Simulation summary

the gas-phase reaction SnH3(OiPr) → SnH4 + Me2CO; PBE0-D3(BJ) (remark: not checked against measurements); enthalpy of activation at 298 K (one step): 194.8 kJ mol⁻¹; ΔS^‡ for one step at 298 K, 1 bar: -12 J/(mol K)
amorphous oxide with a metal composition of In:Ga:Zn = 1:3:2, In atom (neighbours O at 2.09, 2.11, 2.16, 2.16, 2.24 and 2.32 Å; nearest metal Ga at 2.91 Å), pristine structure from quench run 3; r2SCAN ΔSCF (remark: not checked against measurements; a learned potential made the glass); In 3d chemical shift in binding energy, referenced to the average of all In sites in the defect-free film: -0.23 eV
amorphous SiO2 with 4.1×10¹⁴ OH/cm², ethanol adsorbed, lateral cell area: 1.45 nm²; r2SCAN+rVV10 (remark: one patch of a glass that a learned potential made; the slab has a lower form); Δμz of the cell on adsorption, with z along the outward normal and positive meaning positive end outward: 0.08 e Å; ZPE correction to the adsorption energy: 0.07 eV; entropy change on adsorption (harmonic approximation, 250 °C, 1 bar): -166 J/(mol K)
gas-phase ion-pair formation e⁻ + InF3(thf) → InF3⁻ + THF⁺ + e⁻, thf: tetrahydrofuran; ωB97M-V//ωB97X-D3(BJ) (remark: not checked against measurements); Eth (thermochemical, 0 K): 8.09 eV
planar-constrained hexagonal h-GaN with 16.7% of the cations replaced by La, fully relaxed, single Ga40La8N48 SQS; r2SCAN+rVV10 (remark: not checked against measurements); unit-cell dimension a: 3.440 angstrom; c-axis lattice constant: 5.016 angstrom
gas-phase reaction BH2(iPr) → BH2 + iPr; a collision-limit estimate on r2SCAN-D4//PBE0-D3(BJ) (remark: not checked against measurements); log10 of the upper limit to the high-pressure-limit rate constant (s⁻¹) at 200 °C: -22.7; log10 of the upper limit to the high-pressure-limit rate constant (s⁻¹) at 300 °C: -15.4; log10 of the upper limit to the high-pressure-limit rate constant (s⁻¹) at 400 °C: -10.3
parallel bilayer of PtSe2 on SnS2 in AbC CaB stacking, anion positions in capital letters, lowest plane first, strained to remove the lattice mismatch; rev-vdW-DF2 (remark: not checked against measurements; sensitive to the choice of valence shells); energy difference ΔE from the AbC AbC configuration: 98.77 meV per unit cell; interlayer spacing d (between the facing atomic planes): 3.706 angstrom
Mo(110) (clean surface), ordered monolayer of the alkyne C8H6 (R-C≡CH → RCC* + ½ H2, R = phenyl), 4.77 × 10¹⁴ molecules/cm², 2 per cell; rev-vdW-DF2 (remark: this kind of calculation missed its lab check; such tilts were far too large); average chain tilt angle with respect to the surface normal: 11 deg